Computed values

| Formula | Symmetry | System | Functional | Frequency ω at which the normalized cumulative κL of 100 nm grains reaches 50% [1/cm] | Frequency ω at which the normalized cumulative κL of 100 nm grains reaches 90% [1/cm] |
|---|---|---|---|---|---|
| Ba2MgZrS5 | No. 36 | calculated at 300 K | r²SCAN+rVV10 | 50 | 135 |
| GaAl2VO6 | No. 146 | calculated at 600 K | r²SCAN+U | 125 | 378 |
| NaMnAs | No. 129 | calculated at 600 K | DFT-r2SCAN | 69 | 155 |
| BaAl2TeO6 | C2/c | at 300 K | DFT-r2SCAN | 66 | 319 |